First-principles data

amorphous Ru35Nb65, melt-quenched; PBEsol (remark: not fully relaxed; a learned potential made the glass); typical dNN(Ru–Ru): 2.72 Å; typical Ru–Nb distance (closest Nb to each Ru): 2.55 Å; typical dNN(Nb–Nb): 2.74 Å
Ru35Zr65 in the amorphous state, generated by melt quenching; PBEsol (remark: not fully relaxed; a learned potential made the glass); typical dNN(Ru–Ru): 2.97 Å; typical Ru–Zr distance (closest Zr to each Ru): 2.59 Å; typical dNN(Zr–Zr): 3.03 Å